Computed values

tetragonal MnCr2O2F4 (#136) by a study of an altermagnet's splitting in HSE06 (with r2SCAN+U's k-mesh correction) (remark: from a coarse k-mesh) => mean altermagnetic splitting in HSE06 0.153 eV
cubic LiMgPd2 (#225) by DFT-PBE => density 6.82 g/cm³, energy above competing phases -32 meV/atom, cohesive energy 3.25 eV/atom, states at Fermi level 0.20 per eV per atom
rhombohedral LiLuO2 (#166) by DFT-r2SCAN => density 7.72 g/cm³, cohesive energy 6.00 eV/atom
monoclinic magnesium aluminium hydride (MgAl2H8) (#5), NM calculation by vdW-DF-cx => formation energy -0.04 eV per atom; vs experiment: MgAl2H8 (P-3m1): formation enthalpy = -96.6 kJ/mol (single crystal)
trigonal rubidium hexafluorohafnate(IV) (Rb2HfF6) (#164) by DFT-PBE => formation energy -3.42 eV per atom
CoPt3O6 (Cmmm) by DFT-HSE06 => calculated band gap 1.29 eV
triclinic Li3Tl2Al2F11 (#1) by DFT-r2SCAN => volume 13.1 Å³ per atom
Rb4PdC16Br6 (Cm) by r2SCAN+rVV10 => energy above competing phases 32 meV/atom
rhombohedral BaMn(BO3)2 (#148) by r2SCAN+rVV10 => formation energy -2.66 eV per atom
tetragonal NdZn2Si2 (#139) by DFT-r2SCAN => density 6.08 g/cm³, energy above competing phases 62 meV/atom, states at Fermi level 0.33 per eV per atom
ZnMnO2 (I-42d) by r2SCAN+U => volume 12.5 Å³ per atom
BaZnOS (Cmcm) by r2SCANh => formation energy -2.08 eV per atom